[r2SCAN meta-GGA] I-modified H-Si(111) (originally one H on each top Si, 5.2 I/nm² in place of H), recoil ejection of I from the surface, outermost I atom with 1 I-Si bond to the surface, recoil along the outward surface normal, 1.15 nm² cell, 0 K (remark: Bader's method divides the host's own bonds unreliably): mean Bader charge of the Si bonded to it (before the kick) = 0.37 e